Calculated properties

r²SCAN predicts that Ba4SnSi2Ge9 (Cm) (remark: doubtful: it includes the strain energy of another functional's geometry) has a mixing energy relative to Ba₄Sn₃Ge₉ and Ba₄Si₃Ge₉ in the Cm structure of 2.938 meV atom⁻¹.